crystal & symmetry & system & theory & average outward relaxation of the first-neighbor shell around the defect [angstrom] & maximum host-atom displacement [angstrom] \\
\hline
Sn5SiGe6 & P31m & neutral Ge vacancy (site 1 of 3), 36-atom cell & PBE & -0.234 & 0.394 \\
GeSi2N4 & P21/m & neutral N vacancy (site 3 of 4), 28-atom cell & PBEsol & -0.080 & 0.235 \\
Ti2SiGe & Pmmm & neutral Si vacancy, 32-atom cell & PBE & -0.021 & 0.126 \\
TiNbSr$_2$O$_6$ & P4/mmm, #123 & neutral O monovacancy (next to 2 Nb), supercell size: 30 atoms & r²SCAN & -0.096 & 0.137 \\
Ag3AsS3 & R3c & neutral S vacancy, 28-atom cell & PBEsol & -0.481 & 1.361 \\
Bi$_2$Sb$_2$Te$_5$Se & P1, #1 & neutral Sb monovacancy (site 2 of 2), supercell size: 30 atoms & PBE & 0.099 & 0.611 \\
Ni$_3$CoTi$_2$Si$_6$ & Amm2, #38 & neutral Ni-on-Si antisite (next to 2 Co, 2 Ni, 4 Si and 2 Ti), supercell size: 24 atoms & PBEsol & -0.024 & 0.193 \\
ZrTiO4 & Pmc21 & neutral Ti-on-Zr antisite, 24-atom cell & PBEsol & -0.124 & 0.351 \\
SnGeSi$_2$O$_8$ & Pmmm, #47 & neutral O monovacancy (next to 1 O, 2 Si and 1 Sn), supercell size: 36 atoms & PBEsol & -0.208 & 0.831 \\
Nb2Mo2Se5Te3 & Pm & neutral Se vacancy (site 5 of 5), 24-atom cell & PBE+D3(BJ) & 0.164 & 0.213 \\
MgSn2Br6 & P-31m & neutral Br vacancy, 27-atom cell & LDA & -0.215 & 0.470 \\
In$_4$TeSe$_2$S & P3m1, #156 & neutral S-on-Te antisite, supercell size: 32 atoms & PBE+D3(BJ) & -0.076 & 0.076 \\
Ta3W4 & R3 & neutral W-on-Ta antisite, 35-atom cell & r²SCAN & -0.011 & 0.028 \\
MnMgF$_4$ & Cmmm, #65 & neutral Mg-on-Mn antisite, supercell size: 24 atoms & PBE & -0.086 & 0.108 \\
CuAg$_3$I$_4$ & P-43m, #215 & neutral Cu monovacancy, supercell size: 32 atoms & PBE & 0.065 & 0.065 \\
B1 scandium nitride & - & neutral Sc monovacancy, supercell size: 32 atoms & PBEsol & 0.125 & 0.125 \\